DFT results

Within OFR2, L10 VRh is found to have a formation energy of -0.38 eV atom⁻¹.